| formula | space group | case | method | result |
|---|---|---|---|---|
| tetragonal K$_2$CaCdSb$_2$ | P$\bar{4}$m2, tetragonal | - | PET-MAD-S 1.6 (machine-learned potential) | atomic volume 34.7 A^3/atom |
| tetragonal Ti$_2$Ge | I4/mcm, tetragonal | - | PBEsol | ΔH$_f$ -0.63 eV atom⁻¹ |
| K2NaRbAg2Bi2 | Pm | - | PBEsol | Hill shear modulus 8.49 GPa; Hill Young's modulus E$_H$ 22.00 GPa; maximum zone-centre vibrational frequency of the computational cell 173.1 cm^-1; mixing enthalpy with respect to Pm K$_3$RbAg$_2$Bi$_2$ and Pm Na$_3$RbAg$_2$Bi$_2$ 2.479 meV atom⁻¹; polycrystalline Poisson's ratio ν (Hill average) 0.296; polycrystalline longitudinal sound velocity 2.406 km/s |
| CoAlSi | P21/m | at 6 GPa | HSE06 | calculated bandgap 0.00 eV |
| monoclinic In$_2$Al$_2$N$_3$As | Cm, monoclinic | - | BEEF-vdW | DOS within ~0.2 eV of E$_F$ 0.080 states/eV per atom |
| tetragonal IrPt$_4$Al$_5$ | P4/m, tetragonal | - | r2SCAN | ΔH$_f$ -0.99 eV atom⁻¹ |
| L12 Fe$_3$Pt | - | (111) in-plane biaxial strain of -3% | r2SCAN | lowest optical phonon frequency at Γ (imaginary shown as negative) 131.7 cm^-1 |
| WMoS3Se | Cm | - | PBEsol+DMFT | largest screened d-shell local moment in the paramagnetic phase 0.000 μB; largest equal-time local magnetic moment of any d shell 1.724 μB |